Simulation summary

We ran hybrid DFT (HSE06) on CuMnSeI [I2$_1$2$_1$2$_1$] and found that its magnetic moment is 0.00 μB/atom.
When CsPaF$_6$ [P$\bar{3}$1c] is calculated with r2SCAN+rVV10, the formation energy is -3.83 eV/atom.
When Nb$_2$VO$_6$ [P4$_2$/mnm] is calculated with r2SCAN+rVV10, the largest atomic moment is 1.86 μB, the magnetisation is 0.00 T and the lead of parallel spins over the best other order is -16 meV per magnetic atom.
When Br8HfTh [I-4m2] is calculated with r2SCAN+rVV10, the magnetic moment is 0.00 μB/atom.
We ran DFT (r2SCAN) on ThOF2 [P63/mmc] and found that its calculated band gap is 5.63 eV.
When YGaAl [P$\bar{6}$m2] is calculated with DFT (PBE), the density is 4.96 g/cm³, the energy above competing phases is 11 meV/atom, the cohesive energy is 4.01 eV/atom and the states at Fermi level is 0.39 per eV per atom.
When TaFe$_3$B$_2$ [P6/mmm] is calculated with DFT (PBE), the volume is 10.0 Å³/atom.
When BaLaI$_4$ [C2/c] is calculated with DFT (r2SCAN), the formation energy is -1.88 eV/atom.